According to PBEsol+D3(BJ), the (110) facet of Mg2SSe [No. 122] (thickness t = 6.1 Å) has a valence band maximum below the vacuum level of 6.03 eV. At the HSE06 hybrid DFT level, the (001) facet of Ba3GeO [No. 62] (thickness t = 3.7 Å) shows a valence band maximum below the vacuum level of 2.19 eV. According to mTASK, the (001) facet of InAs [No. 136] (thickness t = 6.5 Å) has a valence band maximum below the vacuum level of 4.93 eV. Experimentally, InAs (F-43m) has an ionisation energy of 5.3 eV (photoemission threshold). According to DFT (PBEsol), the (110) facet of RbCl2F [No. 123] (thickness t = 8.4 Å) has a valence band maximum below the vacuum level of 6.11 eV.